Calculated properties

With r2SCAN+U, we obtain for MgFeSnF<sub>6</sub> (C2, #5) a nearest neighbours (Fe–F) of 1.98 Å, a nearest neighbours (Mg–F) of 1.98 Å and a nearest neighbours (Sn–F) of 2.28 Å.
With r2SCAN, we obtain for Ta<sub>2</sub>Nb<sub>6</sub>Mo (P-1, #2) a nearest neighbours (Nb–Mo) of 2.76 Å, a nearest neighbours (Nb–Nb) of 2.78 Å and a nearest neighbours (Ta–Nb) of 2.83 Å.